DFT results

compound & symmetry & case & method & result & observed \\
\hline
H3C–Si–NH–Si–Br dimers at +0.5% strain & - & - & VASP (PBE, half hole) & core-level shift (CLS) of N 1s -1.32 eV; right-atom Si 2p BE shift 1.03 eV & - \\
N1 Th1 Tl1 & P4/nmm & - & r2SCAN meta-GGA & crystal density 10.51 g/cm3; decomposition energy (negative if stable) -113 meV per atom; cohesive energy (E$_{coh}$) 5.54 eV/atom; total density of states (TDOS) at E$_F$ 0.45 per eV per atom & - \\
S3 Sc1 Si1 & R$\bar{3}$ & - & r2SCAN meta-GGA & net spin moment 0.0 Bohr magnetons per atom & - \\
1201-type TlSr$_2$CuO$_5$ & - & - & r2SCAN meta-GGA & largest atomic magnetic moment 0.08 μ_B; volume magnetization μ$_{0M}$ 0.01 T; modulus of the electron spin polarization P(E$_F$) 30 % & - \\
Ho2NiPdSb2 & P-4m2 & no spin & r2SCAN meta-GGA & formation energy per atom -1.0 eV/atom & - \\
Mg1 Ni1 Y1 & Cmcm & (010)-oriented surface, nonmagnetic calculation & DFT (PBE) & work function Φ 3.5 eV & - \\
Rb2P2S6 & Immm & - & DD-RSH-CAM with spin-orbit coupling & calculated DD-RSH-CAM direct–fundamental gap difference E$_g$,dir − E$_g$ 0.02 eV & - \\
Pb2Cd(BO3)2 & P-3 & - & HSE06 hybrid DFT & calculated min. direct gap 4.42 eV & - \\
yttrium(III) chloride (YCl$_3$) & Cmcm & - & r2SCAN+D4 & crystal density 3.36 g/cm3; decomposition energy (negative if stable) -841 meV per atom & YCl3 (monoclinic, C2/m): density 2.61 g/cm³ (298 K, X-ray density) \\
NaBaSb & Pnma & - & the study of doping limits (r2SCAN+rVV10, against HSE06's band edges) & lowest Fermi level attainable by p-type doping, referenced to the VBM -0.70 eV; E$_{CBM}$ − E$_{pin}$ for n-type doping -0.52 eV & - \\
zinc-doped GaSe with a dopant concentration of 10^19 cm⁻³, annealed at 600 °C after growth at 900 °C, an anion share of 1 and a hydrogen partial pressure of 10^0 bar & - & - & VASP (PBEsol with hybrid band edges) & log10 hole carrier concentration (cm-3) 16.40; log₁₀ of the concentration of compensating charges in cm⁻³ 18.24; thermodynamic supersaturation 0.346 eV & - \\
Al1 S4 Si1 Tl1 & P2 & - & r2SCAN meta-GGA & atomic volume 25 Å^3/atom & - \\